At the r²SCAN level, the (100) Al₃Ca₂ surface (Fdd2) (5.1 Å film) shows a density of states within about 0.2 eV of the Fermi level of 0.482 states/eV per atom.
At the GGA-PBEsol level, Ge substituting for C in BeCN2 (I-4m2) (1 in 9) shows a substitution energy of 3.72 eV.
At the SOGGA level, the Al_Sb⁰ defect (site 2 of 2) in Al₇As₄Sb₃ (Imm2) (28-atom cell, from the pure elements) shows a formation energy of 2.66 eV.
According to HSE, the (101) FeIr₄Zn surface (P4/mmm) (10.5 Å film) (remark: not the ground state; doubtful) has a work function of 4.85 eV.
At the rVV10 level, Sb₂Se₅Sn₂ (P3̄m1) shows a bulk modulus of 42 GPa.
According to r2SCAN+rVV10, a nanosheet of CoFeIP (Pmm2) (2 layers) has a cleavage energy of 0.62 J/m².
At the SevenNet-l3i5 (machine-learned potential) level, the Sb_Se defect (site 1 of 4) in Pt₅Se₈Te₂ (P1̄) (1 in 16) (remark: doubtful: it includes the strain energy of another functional's geometry) shows a substitution energy of 0.15 eV.
According to GGA-PBEsol, a film, in (001) orientation, of Ta₂W (about 10 Å thick) has a work function of 4.09 eV.
According to r2SCAN+SOC, a neutral Si-on-As antisite in MgRh6SiAs3 (P-6m2) (33-atom cell, from the pure elements) (remark: doubtful: it includes the strain energy of another functional's geometry) has a formation energy of -0.60 eV.
At the GGA-PBEsol level, the Cᵢ⁰ defect in InPt₂ScSr (I4̄m2) (25-atom cell) shows a density of states within about 0.4 eV of the Fermi level of 0.559 states/eV per atom.
According to PET-OMat-S (machine-learned potential), CaLaPd2As2 (P-3m1) has a bulk modulus of 75 GPa.
At the GGA-PBEsol level, the (110) surface of Sc2PdAg (P4/mmm) (9.4 Å film) shows a surface energy of 1.28 J/m².
According to PET-OMat-S (machine-learned potential), Co₂Ge₂Ti₃Zr (Pm) has a volume of 15.7 Å³ per atom.
At the MS2 level, a (0001) film of Ge3N4 (about 8 Å thick, with As for the outermost N) shows an ionization potential of 5.75 eV.
According to GGA-PBEsol, a film, in (0001) orientation, of Al₂Cu₂Ni (about 10 Å thick (on the ordered crystal's own axes), with Mn for the outermost Al) has a calculated band gap of 0.00 eV.
At the rVV10 level, a nanosheet of Br₃Y (R3̄) (3 layers) shows an ionization potential of 7.42 eV.